Formula & Case & Functional & Remark & Result \\
\hline
the aqueous cleavage of the Si-O bond of Si(CH2SiH3)(OH)2-OSiH3 (a cluster model of a low-k film or a silane's monolayer) by water (helped by H3PO4) & 3 further explicit waters, etchant at 1 mol/L, associative path & PBE0-D3(BJ)/SMD//B3LYP-D4 & this method missed its lab check & overall free-energy barrier ΔG‡ (25 °C, largest climb from the reactants or any earlier minimum) 94.7 kJ mol⁻¹; log10(k_Eyring/s⁻¹) per bond at 25 °C with 1 mol/L etchant -3.8 \\
the aqueous cleavage of the Si-O bond of SiF3-OHf(OH)3 (a cluster model of a silicate of Hf) by HF & 3 further explicit waters, etchant at 1 mol/L, associative path & ωB97M-V/C-PCM//B3LYP-D4 & this method missed its lab check; the metal has fewer neighbors than in many solids, so may react far more easily than its film; the metal may hold too few waters; forms with a further bridge, which can be much lower, were left out & overall free-energy barrier ΔG‡ (25 °C, largest climb from the reactants or any earlier minimum) 37.5 kJ mol⁻¹; log10(k_Eyring/s⁻¹) per bond at 25 °C with 1 mol/L etchant 6.2 \\
Ge–O bond cleavage by F⁻ in the germanium silicate cluster model GeF3-OSi(OH)3 in aqueous solution & 3 extra explicit H2O, [etchant] = 1 M, associative alternative to the lowest pathway found & ωB97M-V/C-PCM//B3LYP-D4 & this method missed its lab check; rough, as a constrained structure stands in for a saddle & overall free-energy barrier ΔG‡ (25 °C, largest climb from the reactants or any earlier minimum) 36.0 kJ mol⁻¹ \\
breaking of the silicon-silicon bond in SiH(SiH3)2-SiH3 (a molecular model of silicon) by HF under aqueous conditions & 1 explicit waters beyond the reactants, c(etchant) = 1 mol/L, associative & DLPNO-CCSD(T)/CBS//B3LYP-D4 plus ωB97M-V/SMD solvation & this method missed its lab check & overall free-energy barrier ΔG‡ (25 °C, largest climb from the reactants or any earlier minimum) 178.5 kJ mol⁻¹; log10(k_Eyring/s⁻¹) per bond at 25 °C with 1 mol/L etchant -18.5 \\
the aqueous cleavage of the Si-O bond of Si(OH)F2-OH by two HF & 3 further explicit waters, etchant at 1 mol/L, its parts already together, associative path & PBE0-D3(BJ)/SMD//B3LYP-D4 & this method missed its lab check & overall free-energy barrier ΔG‡ (25 °C, largest climb from the reactants or any earlier minimum) 42.9 kJ mol⁻¹; log10(k_Eyring/s⁻¹) per bond at 25 °C with 1 mol/L pre-associated etchant 5.3 \\
H2PO4⁻-mediated Si–N bond breaking in the Si(NHSiH3)(OH)2-NHSiH3 cluster model of silicon nitride in water & associative attack at 1 molar etchant, with 3 more water molecules included explicitly & r2SCAN-D4/SMD//B3LYP-D4 & this method missed its lab check; ωB97M-V's Si-N barriers are far below those from measured etch rates & overall free-energy barrier ΔG‡ (25 °C, largest climb from the reactants or any earlier minimum) 50.8 kJ mol⁻¹; log10(k_Eyring/s⁻¹) per bond at 25 °C with 1 mol/L etchant 3.9 \\
aqueous cleavage of the Si-Si bond of SiF3-SiH2CH3 (a cluster model of carbon-doped silicon) by water & pure water, 3 explicit water molecules added, via the associative pathway & PBE0-D3(BJ)/SMD//B3LYP-D4 & this method missed its lab check; a lower path may exist & overall free-energy barrier ΔG‡ (25 °C, largest climb from the reactants or any earlier minimum) 127.7 kJ mol⁻¹; log10 of the Eyring rate constant per bond (s⁻¹) in pure water at 25 °C -9.6 \\
SiGe cluster model GeH(SiH3)2-H undergoing Ge-H oxidation by H2SO5 in water & one-step oxidation mechanism, with 3 additional explicit waters, etchant as a preformed complex at 1 M & ωB97M-V/C-PCM//B3LYP-D4 & this method missed its lab check; B3LYP-D4 and ωB97M-V disagree, so the saddle may be misplaced; probably too high, as this functional overestimates saddles with a long O-O bond; ωB97M-V's barriers for Ge and SiGe are far above those from measured etch rates & overall free-energy barrier ΔG‡ (25 °C, largest climb from the reactants or any earlier minimum) 144.3 kJ mol⁻¹; log10(k_Eyring/s⁻¹) per bond at 25 °C with 1 mol/L pre-associated etchant -12.5 \\